Simulation summary

| compound | space group | system | method | largest dynamically screened local magnetic moment along a single axis in the paramagnetic phase (DMFT) [Bohr magnetons] | largest equal-time local moment along one axis in DMFT [Bohr magnetons] |
|---|---|---|---|---|---|
| CrMgK$_{2}$F$_{6}$ | P4/mmm | double counting: following, kelvin: 600 | PBEsol+DMFT at 600 K, paramagnetic | 3.9 | 3.95 |
| VMnO$_{3}$ | R-3 | double counting: following, kelvin: 600 | PBEsol+DMFT at 600 K, paramagnetic | 4.8 | 4.78 |
| T-CuLa$_{2}$O$_{4}$ | I4/mmm | double counting: following, kelvin: 600 | PBEsol+DMFT at 600 K, paramagnetic | 0.8 | 0.92 |
| CuMn$_{2}$Ge$_{2}$O$_{10}$H$_{4}$ | P2$_{1}$/c | double counting: following, kelvin: 600 | PBEsol+DMFT at 600 K, paramagnetic | 3.9 | 4.00 |